Calculations on BiFeO3 (R-3c) with SCAN (remark: doubtful: the gap is so narrow that the bands may be crossed or inverted) yield a computed band gap of 0.05 eV.
Calculations on Y₄InGaO (Pm) with r2SCAN meta-GGA yield a density of 5.181 g/cm³, a mean distance to the nearest neighbour of 2.445 Å, a lattice constant a of 6.355 Å, a lattice constant b of 6.809 Å, a lattice constant c of 8.766 Å and a β of the conventional cell of 110.0 °.